DFT results

| compound | case | theory | remark | segregation energy from its most stable site in bulk Rh (negative if bound) (most stable site) [eV] |
|---|---|---|---|---|
| chlorine at the Σ5 [001](210) symmetrical tilt grain boundary in fcc rhodium | 1.24 solute atoms/nm² | GGA-PBEsol | the same calculation in r2SCAN missed its lab check | -1.59 |